First-principles data

Ag(001)/Si3N4(10−10) (β-silicon nitride structure) interface by r2SCAN+rVV10 => interface spacing 1.97 angstrom
Cu2SnS3(010) (Cc)/KHgF3(110) (Pm-3m) junction by r2SCAN+rVV10 with HSE06 band edges => valence band step from KHgF3 to Cu2SnS3 1.07 eV, conduction band step from KHgF3 to Cu2SnS3 -0.50 eV
PtTeSe/phosphorene van der Waals heterostructure by HSE06 with r2SCAN's spin-orbit shift => computed energy gap of phosphorene 1.554 eV, computed energy gap of PtTeSe 1.131 eV
MoS2(0001) (P6_3/mmc) with an InSb(111)A (F-43m) overlayer by r2SCAN+rVV10 => work of separation 0.33 J/m2, shortest interfacial contact distance 3.20 angstrom
CoAl on Ge(110) by r2SCAN meta-GGA => interface energy E_int 1.41 J/m2
R-3c Ga2O3(0001) on P63/mmc BN(0001) by r2SCAN+rVV10 => work of separation 0.54 J/m2, shortest interfacial contact distance 2.58 angstrom, potential step due to the interface dipole 1.35 eV
YCu2 on top of GaN(0001) by r2SCAN with HSE06 band edges (remark: this method failed its lab check) => n-type Schottky barrier 1.09 eV, p-type Schottky barrier 2.06 eV
LiRhO2(0001) (R-3m) with a CaZnF4(101) (I4_1/a) overlayer by r2SCAN+rVV10 => work of separation 1.52 J/m2, shortest interfacial contact distance 1.85 angstrom, potential step due to the interface dipole 0.07 eV